With HSE06 on r2SCAN geometries, we obtain for a Ga atom (neighbours O at 1.82, 1.82 and 1.89 Å; nearest metal In at 2.81 Å; 1.9 Å from the defect) with the most spin in its sphere at an O vacancy holding one H (charge 0; as H on metal; the missing O was bonded to 2 In, 1 Ga and 1 Zn; nearest metals Zn at 1.9 Å, Ga at 1.9 Å, In at 2.0 Å, In at 2.4 Å and Zn at 3.2 Å) in a-InGaZnO4 model prepared by cooling at 3 K/ps (remark: a learned potential made the glass; it may ionize in a larger cell; this form is never the stable one in HSE06) a net s spin on the atom (in its PAW sphere) of 0.066 electrons, a net p spin on the atom (in its PAW sphere) of 0.093 electrons and a net d spin on the atom (in its PAW sphere) of 0.016 electrons.